First-principles data

SiO₂ in the amorphous state, reaction Si-O + HBr → Si-Br + H-O of one molecule with one Si-O bond, min. found across such bonds
functional: PBE0-D3(BJ) on r2SCAN+rVV10 geometries
remark: barely checked against measurements; a learned potential made the glass; probably about 0.2 eV too low, to judge by coupled cluster on molecules
barrier height ΔE‡ relative to the infinitely separated molecule and glass: 0.54 eV